Calculated properties

Ti₀.₁₅Bi₀.₀₉Si₀.₀₅Te₀.₇₁O₁.₉₅₅ glass by r2SCAN (remark: a learned potential made the glass) -> static dielectric constant 22.619
Si₀.₅₄Ge₀.₂₇Al₀.₁₉O₁.₉₀₅ glass by r2SCAN+rVV10 (remark: a learned potential made the glass; the cells have voids; this method failed its lab check; its conductivities tend to be low) -> AF thermal conductivity at 600 K 0.902 W/(m K)